Computed values

Substitutional Ba on the In site in ZnInGaO4 (indium gallium zinc oxide) [No. 160] was studied in r2SCAN, where its barium Bader net charge at a total defect charge of -1 equals 1.51 e. Within HSE06-D3(BJ)//r2SCAN+rVV10, the etch step *TiCl2 + *O + HF(g) + HF(g) → *TiCl2-F + *O-H + HF(g) (HF splitting its H-F bond over TiCl2 and O, with a second HF as the proton's relay) on rutile TiO2(110) after chlorination to a terminal Cl density of 2.6/nm² and a bridging Cl density of 2.6/nm² (initial bond lengths of one Ti at the site: Ti–O 1.83, 1.84, 1.96, 2.01 Å and Ti–Cl 2.47, 2.50 Å, 1.15 nm² cell) (remark: not checked against measurements; a barrierless path may exist; a higher saddle may lie on the way; includes the strain of a crowded layer; other bonds change too; sensitive to the slab's thickness; the barrier may be largely the molecule's release from another site; the product isn't quite the equation's; the saddle covers only a later part of the step; the saddle covers only part of the step) is found to have a reverse activation barrier relative to the adsorbed products of 1.44 eV.